Calculated properties

formula	space group	system	method	result	measured
In3Al3P5Bi	P3m1	-	PET-MAD-S 1.6 (machine-learned potential)	lowest q = 0 optical phonon frequency ν_opt (minus sign if imaginary) 24.57 cm^-1	-
In2 S1 Se5	P1, No. 1	-	PET-OMAD-S+D3(BJ) (machine-learned potential)	lowest q = 0 optical phonon frequency ν_opt (minus sign if imaginary) 38.48 cm^-1	-
C3 F1 La2 Na1 O9	P-6m2, No. 187	-	r2SCAN	lowest q = 0 optical phonon frequency ν_opt (minus sign if imaginary) 65.18 cm^-1; orientationally averaged electronic relative permittivity ε_r,∞ 2.978; zero-frequency electronic refractive index (directional average) 1.726; optical birefringence (extraordinary minus ordinary) -0.183	-
wurtzite BAs	P63mc	at 4 GPa	r2SCAN	lowest q = 0 optical phonon frequency ν_opt (minus sign if imaginary) 138.3 cm^-1; κ_l,avg (300 K) 1125 W/m-K; in-plane (⊥ c) lattice thermal conductivity at 300 K 1208 W/m-K; lattice thermal conductivity in the c direction at 300 K 959.0 W/m-K; isotopically pure lattice thermal conductivity κ_pure at 300 K, averaged over x, y and z 1300 W/m-K	BAs (zincblende, F-43m): thermal conductivity = 1000 W/(m K) (single crystal, grown by CVT with NH4I); BAs (zincblende, F-43m) at ambient pressure: thermal conductivity = 1300 W/(m K) (single crystal, 298 K), thermal conductivity = 1260 W/(m K) (single crystal, 298 K, isotopically pure 10B, highest of many spots, time-domain thermoreflectance)
Ag2 Pb1 Te4 Zn1	I-4, No. 82	-	SevenNet-l3i5 (machine-learned potential)	lowest q = 0 optical phonon frequency ν_opt (minus sign if imaginary) 19.74 cm^-1	-
Al2 Ga1 In3 N6	P3m1, No. 156	biaxially strained by +2.4% in the (0001) plane, cell otherwise fixed	PBEsol	lowest q = 0 optical phonon frequency ν_opt (minus sign if imaginary) 56.34 cm^-1	-
Ti2 Zn1	P-62m, No. 189	-	PBEsol	lowest q = 0 optical phonon frequency ν_opt (minus sign if imaginary) 123.2 cm^-1	-
In2 La1 Pd1 Si1	Imm2, No. 44	-	r2SCAN	lowest q = 0 optical phonon frequency ν_opt (minus sign if imaginary) 26.95 cm^-1	-
MgCd3S2Se2	R3m	on the lattice of MgPb3S2Se2	PBEsol	lowest q = 0 optical phonon frequency ν_opt (minus sign if imaginary) -60.47 cm^-1	-
Ba1 Cu2 O4	I41/a, No. 88	-	r2SCAN	lowest q = 0 optical phonon frequency ν_opt (minus sign if imaginary) 111.0 cm^-1; κ_l,avg (300 K) 7.148 W/m-K; in-plane (⊥ c) lattice thermal conductivity at 300 K 7.513 W/m-K; lattice thermal conductivity in the c direction at 300 K 6.420 W/m-K; isotopically pure lattice thermal conductivity κ_pure at 300 K, averaged over x, y and z 7.187 W/m-K	-
Bi1 Cl6 Mg1 Tl1	P312, No. 149	-1.2% biaxial strain parallel to (11-20)	PBEsol	lowest q = 0 optical phonon frequency ν_opt (minus sign if imaginary) 25.21 cm^-1; orientationally averaged electronic relative permittivity ε_r,∞ 3.615; zero-frequency electronic refractive index (directional average) 1.901	-
As1 B5 N2 P2	I-4m2, No. 119	-2% uniaxial deformation along [001]	PBEsol	lowest q = 0 optical phonon frequency ν_opt (minus sign if imaginary) 170.3 cm^-1	-
Al1 Ga2 In2 Sb5	R3m, No. 160	-	PBEsol	lowest q = 0 optical phonon frequency ν_opt (minus sign if imaginary) 26.62 cm^-1	-
Rb2NaNbSe4	I-42m	-	PBEsol	lowest q = 0 optical phonon frequency ν_opt (minus sign if imaginary) 42.92 cm^-1; orientationally averaged electronic relative permittivity ε_r,∞ 4.891; zero-frequency electronic refractive index (directional average) 2.212	-
Bi1 O4 Sb1	Cmc21, No. 36	-	r2SCAN	lowest q = 0 optical phonon frequency ν_opt (minus sign if imaginary) 48.58 cm^-1; orientationally averaged electronic relative permittivity ε_r,∞ 4.966; zero-frequency electronic refractive index (directional average) 2.228	-
SiGe	P63mc	+1% biaxial strain in the (10-10) plane, other dimensions held	HSE06	lowest q = 0 optical phonon frequency ν_opt (minus sign if imaginary) 68.80 cm^-1	-